Simulation summary

* ScPt2Zn [I4/mmm]: r2SCAN DOS near E$_F$ (about ±0.2 eV) 0.273 states/eV per atom, avg. Fermi velocity v$_F$ 7.879 10⁵ m/s, polarization-averaged intraband plasma energy 5.519 eV, Drude ħω_p (ab-plane component) 3.645 eV, c-axis Drude plasma frequency 8.050 eV, product of resistivity and electron mean free path, averaged over directions 13.56 10⁻¹⁶ Ω m²
* Cd$_2$MgTe$_3$ [P3m1]: r2SCAN cell volume per atom 34.8 Å^3/atom
* Hf$_2$Si$_2$TaZr [Fmm2]: r2SCAN DOS near E$_F$ (about ±0.2 eV) 0.397 states/eV per atom, polarization-averaged intraband plasma energy 3.449 eV, product of resistivity and electron mean free path, averaged over directions 20.11 10⁻¹⁶ Ω m²
* NNiSiY [P4/nmm]: PBEsol elastic stiffness c33 336.0 GPa, elastic stiffness c44 102.1 GPa, Poisson's ratio (Hill) 0.287, longitudinal sound speed in the polycrystalline material 6.791 km s⁻¹, transverse sound velocity v$_t$ of the polycrystalline aggregate 3.712 km s⁻¹, elastic-constant Debye temperature T$_D$ 520.2 K
* Sn3Si7 [R3m]: r2SCAN bulk elastic modulus 73 GPa
* AsSbSr [P3m1], constrained to the BaSbAs lattice: WC (remark: doubtful) avg. Fermi velocity v$_F$ 5.564 10⁵ m/s
* GeS$_2$Se$_2$Si [P1]: r2SCAN maximum zone-centre vibrational frequency of the computational cell 527.0 cm^-1, mixing energy relative to GeSSe and SiSSe in the Cc structure -4.431 meV/atom
* Cd$_4$S$_5$Sn [I4/mmm]: PET-OMAD-S (machine-learned potential) (remark: without LO-TO splitting) ω$_{max}$(Γ) 262 cm^-1
* AgAlCuZn [P4mm]: HSE06 calculated band gap 0.00 eV
* Fe$_6$In$_5$Pb [Immm]: PBEsol cell volume per atom 17.5 Å^3/atom
* CsCuK$_4$O$_2$Se [P4/mmm], under uniaxial strain of -1.5% in the [001] direction: r²SCAN+D3(BJ)-ATM strain energy per atom 1.241 meV/atom, axial stress under uniaxial loading (tensile positive) -0.950 GPa
* ordered CdS$_{0.6}$Se$_{0.4}$ [R3m]: Stillinger-Weber (force field) cell volume per atom 25.9 Å^3/atom
* hexagonal GaInO$_3$ [P6$_3$/mmc]: PET-OMat-S (machine-learned potential) mean κ$_{lat}$ (T = 300 K) 16.36 W/(m K), 300 K lattice thermal conductivity (LTC) transverse to the c axis 17.57 W/(m K), c-axis component of the lattice thermal conductivity tensor at 300 K 13.96 W/(m K), average κ$_L$ at 300 K (isotopically pure) 16.43 W/(m K)
* Be$_2$Cd$_2$S$_3$Se [Pmm2]: r2SCAN electron effective mass m* 0.23 m₀
* copper tantalum sulfide [P$\bar{4}$3m]: SevenNet-l3i5 (machine-learned potential) cell volume per atom 18.4 Å^3/atom
* Na$_2$O$_4$Pd$_3$ [Immm], under uniaxial strain of +2% in the [001] direction: MACE-MPA-0 (machine-learned potential) strain energy per atom 1.999 meV/atom, axial stress under uniaxial loading (tensile positive) 2.465 GPa